Calculated properties

Calculations on a slab model of the orthorhombic Pca21 HfO2 (101) surface (free-standing, 8 cation layers) (polar axis c, at -1.5% biaxial strain, bare) with r2SCAN+rVV10 (remark: not checked against measurements) yield a bulk in-plane stress parallel to the 4.94 Å cell axis at the film's strain (negative if compressive) of -6.95 GPa, a normal stress in the film plane at 90° to the 4.94 Å cell edge for bulk material under identical strain (compression negative) of -6.37 GPa and an absolute off-diagonal in-plane stress σxy of the equally strained bulk crystal (x ∥ 4.94 Å lattice vector) of 0.06 GPa.